- SrAuP (P6_3/mmc), (11-20) facet, 6.5 Å thin film: mTASK E_vac − E_CBM 2.58 eV
- Na2SrSnCl6 (R3), neutral point defect Va_Na (site 1 of 2), simulation box of 30 atoms: PBEsol total spin moment ms of the cell 1 μB, maximum spin magnetic moment on a single atom 0.277 μB
- CsZn4As3 (P4/mmm): r2SCAN calculated HOMO-LUMO gap 0.194 eV
- Zr2Br3Cl3 (P-62m), neutral Zr vacancy, 24-atom cell, from the pure elements: r²SCAN+D3(BJ) energy of formation 1.66 eV
- Ge3Si (Cmcm), neutral Cu interstitial, 32-atom cell: PBEsol calculated HOMO-LUMO gap 0.000 eV
- LaLu2TaO7 (Cmcm), point defect W_Ta, 1 of 4 replaced: HSE06 calculated largest spacing between adjacent energy levels near the Fermi level 2.463 eV, calculated HOMO-LUMO gap 1.884 eV, total spin moment ms of the cell 1 μB, maximum spin magnetic moment on a single atom 0.534 μB
- Ca2ScBiO6 (P2_1/c), point defect As_Bi, 1 of 4 replaced: PBEsol energy of substitution -1.48 eV
- orthorhombic CsO4I (Pnma), (0 0 1) facet, 14.4 Å thin film: WC ionization energy 6.94 eV
- MgY2S3 (I4/mmm): r2SCAN DOS within ~0.2 eV of EF 0.257 states/eV per atom
- HfTiNi2Ge4 (P4mm), neutral point defect Hf_Ni, simulation box of 32 atoms: r2SCAN DOS within ~0.4 eV of EF 0.528 states/eV per atom
- MnCoSi2 (P4/mmm), neutral point defect Co_Si, supercell size: 32 atoms, reference: pure elements: PET-OMat-S (machine-learned potential) energy of formation 0.66 eV
- NbOBrI2 (C2): LDA (remark: doubtful: it includes the strain energy of another functional's geometry) enthalpy of formation -1.78 eV per atom